Simulation summary

RPBE gives Cl diffusion along the coincidence interface of Ir(111) with Si-terminated 3C-SiC(111) (matched at 4:3 surface cells, rotated by 30°, SiC strained by 1.9% and 1.9%) (remark: the same calculation in r2SCAN missed its lab check; an idealized interface) a migration barrier of the pair of substitutional Cl and a vacancy on Ir sites (along [-101]) of 3.45 eV and a migration barrier of the pair of substitutional Cl and a vacancy on Ir sites (along [1-21]) of 3.45 eV.